Computed values

| compound | symmetry | case | expt. | functional | result |
|---|---|---|---|---|---|
| Ga2O3 | R3m | - | Ga2O3 (β, monoclinic, C2/m): smallest direct gap 4.76 eV | HSE06 | calculated minimum vertical band gap 3.780 eV |
| ordered RbLiS0.5Se0.5 | P4mm, No. 99 | - | - | RS-DDH | calculated minimum vertical band gap 4.398 eV |
| ZnAl4Sb4S | R3m, No. 160 | +1.12% shear strain between [0001] and [1-100] | - | HSE06 | calculated minimum vertical band gap 1.089 eV; strain energy 0.299 meV atom⁻¹; shear stress 0.308 GPa |
| Li2SrGeSe2S2 | Fmm2, No. 42 | - | - | HSE06 | calculated minimum vertical band gap 2.753 eV |
| InGaAlN3 | Cm, No. 8 | +1.6% biaxial strain in the (010) plane | - | HSE06 | calculated minimum vertical band gap 2.178 eV |
| KAgZrF6 | P312, No. 149 | at 20 GPa | - | HSE12+SOC | calculated minimum vertical band gap 5.154 eV |
| Ga2S2BrI | Pmm2 | - | - | r2SCAN+rVV10 | calculated minimum vertical band gap 1.240 eV |
| Hg2MgZn3S6 | Cm, No. 8 | +2.25% shear strain between [001] and [010] | - | B3LYP | calculated minimum vertical band gap 2.130 eV |
| TlPF4 | C2, No. 5 | - | - | HSE06 | calculated minimum vertical band gap 5.347 eV |
| sulvanite Cu3NbTe4 | - | - | - | r2SCAN+SOC | calculated minimum vertical band gap 1.555 eV |
| SrYScTe4 | P2/m, No. 10 | - | - | QSGW | calculated minimum vertical band gap 1.591 eV |
| ordered In0.5Al0.5N | I-42d, No. 122 | -1% uniaxial strain along [001] | In0.5Al0.5N (alloy, wurtzite, P63mc): optical gap 2.56 eV (film, sputtered on sapphire, degenerate n-type 10^20-10^21 cm-3, Burstein-Moss shifted) | HSE06 | calculated minimum vertical band gap 2.535 eV |
| CuScSe2 | I-42d, No. 122 | - | - | SG4 | calculated minimum vertical band gap 1.258 eV |
| TlPN2 | Fd-3m, No. 227 | - | - | DD-PBE0 | calculated minimum vertical band gap 1.942 eV |
| RbYRuH6 | F-43m | on the lattice of KYRuH6 | - | LDA | calculated minimum vertical band gap 2.180 eV |
| MgSnSe2 | P3m1, No. 156 | - | - | HSE06 | calculated minimum vertical band gap 1.852 eV |